BaAuBi (I4_1md); r2SCAN+rVV10; abs. cross section per particle volume (small sphere in water, 400–700 nm) 18 μm²/μm³; abs. cross section per particle volume (small sphere in water, 700–1350 nm) 3.2 μm²/μm³
CsScTeSe (R3m); r2SCAN+rVV10; magnitude of the Sc quadrupole coupling constant 0.666 MHz; highest pure quadrupole resonance frequency of scandium 0.143 MHz; tellurium electric field gradient (Vzz) -0.30 ×10²¹ V/m²; asymmetry parameter η of the Te EFG tensor 0.00; selenium electric field gradient (Vzz) -1.90 ×10²¹ V/m²; asymmetry parameter η of the Se EFG tensor 0.00
MnNi4Ga3 (R-3m); r2SCAN meta-GGA (remark: metallic, and in good metals electrons carry most of the heat); Pugh's ratio B/G 3.21; longitudinal elastic wave velocity (vl) 5.27 km s⁻¹; transverse acoustic velocity 2.47 km s⁻¹; mean sound speed 2.78 km s⁻¹; Debye temperature θD 362 K; minimum phonon thermal conductivity 1.1 W/m-K
PaFeSi (Cmcm); r2SCAN meta-GGA; abs. cross section per particle volume (small sphere in water, 400–700 nm) 11 μm²/μm³; abs. cross section per particle volume (small sphere in water, 700–1350 nm) 4.2 μm²/μm³
ScRhGe (Pnma); r2SCAN meta-GGA; CIE L* 75; a* coordinate in CIELAB color space -3; CIE b* 2; CIELAB chroma 4
Ca3Pd7In2 (R-3m); r2SCAN meta-GGA; Ca 3d projected DOS at the Fermi level (states/eV per Ca atom) 0.26; Pd 4d projected DOS at the Fermi level (states/eV per Pd atom) 0.23; In 5s projected DOS at the Fermi level (states/eV per In atom) 0.080; In 5p projected DOS at the Fermi level (states/eV per In atom) 0.54
LaNiCuGaSn (P4/nmm); r2SCAN meta-GGA; mean Bader basin volume V_Bader of La 22.1 Å3; mean Bader basin volume V_Bader of Ni 16.8 Å3; mean Bader basin volume V_Bader of Cu 16.5 Å3; mean Bader basin volume V_Bader of Ga 17.2 Å3; mean Bader basin volume V_Bader of Sn 24.4 Å3
CoIr2Zn (R3m); r2SCAN meta-GGA; size of the spin moment per cobalt atom with spin-orbit interaction included 2.11 μB; size of the spin moment per iridium atom with spin-orbit interaction included 0.35 μB; total spin moment M_spin with spin–orbit coupling (SOC) 2.66 μB per formula unit